Calculated properties

r2SCAN predicts that an O atom (bonded to 3 Ga; 3.53 Å from the defect) (the higher in coupling of 2 such) at interstitial H (charge -1; as a hydroxyl; nearest metals Ga at 2.4 Å, Ga at 2.4 Å, Ga at 2.5 Å, Ga at 3.0 Å and Ga at 3.2 Å) in amorphous Ga$_{2}$O$_{3}$ (a-Ga$_{2}$O$_{3}$) (remark: such values missed their lab check; a learned potential made the glass; metals trap two of the electrons) has a quadrupole coupling C_Q of ¹⁷O of 5.52 MHz and a field-gradient asymmetry η of 0.20.

LAK on r2SCAN geometries gives an O atom (bonded to 1 Ga and 2 Zn; 3.64 Å from the defect) at an O vacancy (charge +2; the missing O was bonded to 1 Ga and 2 Zn; nearest metals Ga at 1.9 Å, Zn at 2.6 Å, Zn at 3.0 Å, Ga at 3.0 Å and Zn at 3.6 Å) in amorphous gallium-zinc oxide (1:2 Ga:Zn) (remark: such values missed their lab check; a learned potential made the glass) a quadrupole coupling C_Q of ¹⁷O of 4.77 MHz.